Computed values

| Crystal | Symmetry | expt. | Method | E_form [eV per atom] |
|---|---|---|---|---|
| LuC₂ | C2/m | LuC2 (I4/mmm): formation enthalpy -117 kJ/mol (298 K) | PBEsol | -0.29 |